Simulation summary

formula, symmetry, functional, remark, result
ClLi, No. 186, DFT-r2SCAN, signs depend on the cell's orientation, second-order non-linear optical coefficient d33 -0.52 pm/V; second-order non-linear optical coefficient d31 0.12 pm/V
Mg2P4SiSn, No. 82, DFT-r2SCAN, signs depend on the cell's orientation, second-order non-linear optical coefficient d14 -47.2 pm/V; second-order non-linear optical coefficient d31 -14.6 pm/V
CaSeSrTe, No. 160, DFT-r2SCAN, signs depend on the cell's orientation, second-order non-linear optical coefficient d33 -0.21 pm/V; second-order non-linear optical coefficient d31 0.16 pm/V; second-order non-linear optical coefficient d22 -0.07 pm/V
MgHgSi2P4, I-4, DFT-r2SCAN, signs depend on the cell's orientation, second-order non-linear optical coefficient d14 -74.7 pm/V; second-order non-linear optical coefficient d31 2.57 pm/V